First-principles data

We ran optB88-vdW on C15 Zn2Zr (-1% uniaxial strain along [001]) and found that its density of states within about 0.2 eV of the Fermi level is 1.238 states/eV per atom, its energy relative to the unstrained cell is 0.876 meV/atom and its uniaxial stress, positive in tension is -1.861 GPa.

When CdSb (cadmium antimonide) (P4/mmm, #123) is calculated with WC, the density of states within about 0.2 eV of the Fermi level is 0.470 states/eV per atom.

We ran PBE on Cu2Ni3Co2 (R3m, #160) and found that its density of states within about 0.2 eV of the Fermi level is 1.035 states/eV per atom, its spin polarisation near the Fermi level is -65.94 % and its largest spin moment on one atom is 1.774 μB.

We ran PBEsol on CuNiCo (I4mm, #107) (-0.5% uniaxial strain along [110]) and found that its density of states within about 0.2 eV of the Fermi level is 0.867 states/eV per atom, its mean Fermi velocity is 3.274 10⁵ m/s, its spin polarisation near the Fermi level is -63.25 %, its largest spin moment on one atom is 1.665 μB, its energy relative to the unstrained cell is 0.126 meV/atom and its uniaxial stress, positive in tension is -0.754 GPa.

We ran LDA (VWN) on W2N (ditungsten nitride) (I41/amd, #141) and found that its density of states within about 0.2 eV of the Fermi level is 0.584 states/eV per atom.

We ran PBEsol on a 2D form of SnTiSe4 (+0.8% biaxial strain in its plane) and found that its density of states within about 0.2 eV of the Fermi level is 0.206 states/eV per atom, its energy relative to the unstrained cell is 0.862 meV/atom and its mean in-plane stress, positive in tension is 0.608 N/m.

When ordered Ba0.5Ca0.5RuO3 (I-42m, #121) (on the lattice of SrCaRu2O6) is calculated with PBE, the density of states within about 0.2 eV of the Fermi level is 0.447 states/eV per atom, the spin polarisation near the Fermi level is -36.34 % and the largest spin moment on one atom is 1.276 μB.

We ran PBE on InSb (indium(III) antimonide) (Pmmn, #59) (+1% biaxial strain in the (100) plane) and found that its density of states within about 0.2 eV of the Fermi level is 0.644 states/eV per atom, its mean Fermi velocity is 7.862 10⁵ m/s, its energy relative to the unstrained cell is 1.083 meV/atom and its mean in-plane stress, positive in tension is 0.436 GPa.

We ran LDA on MoHfCSi (R3m, #160) and found that its density of states within about 0.2 eV of the Fermi level is 0.444 states/eV per atom and its mean Fermi velocity is 3.602 10⁵ m/s.

When Ni (nickel) (I4/mmm, #139) is calculated with LDA, the density of states within about 0.2 eV of the Fermi level is 1.596 states/eV per atom, the mean Fermi velocity is 2.950 10⁵ m/s, the spin polarisation near the Fermi level is -53.58 % and the largest spin moment on one atom is 0.545 μB. Measurements on Ni (fcc, Fm-3m) find an ordered moment of 0.6 μB (for Ni, 0 K, neutron diffraction).

When Ge9Sn (R3m) is calculated with LDA (remark: doubtful), the density of states within about 0.2 eV of the Fermi level is 0.046 states/eV per atom.

When a 2D form of CoNiSeTe is calculated with PW91, the density of states within about 0.2 eV of the Fermi level is 0.941 states/eV per atom, the spin polarisation near the Fermi level is 32.91 % and the largest spin moment on one atom is 1.241 μB.

We ran vdW-DF-C09 on Hf3N2 (R3m) and found that its density of states within about 0.2 eV of the Fermi level is 0.572 states/eV per atom.

We ran PBE on Ni2PdRuSi4 (Pm, #6) (+1.5% uniaxial strain along [010]) and found that its density of states within about 0.2 eV of the Fermi level is 0.273 states/eV per atom.

We ran r2SCAN on FeKSSe (Cc, #9) (+3.6% biaxial strain in the (001) plane) (remark: not the ground state) and found that its density of states within about 0.2 eV of the Fermi level is 0.348 states/eV per atom, its spin polarisation near the Fermi level is 99.96 % and its largest spin moment on one atom is 2.669 μB.

When InPN2 (P3m1, #156) is calculated with vdW-DF-C09, the density of states within about 0.2 eV of the Fermi level is 0.212 states/eV per atom and the mean Fermi velocity is 4.834 10⁵ m/s.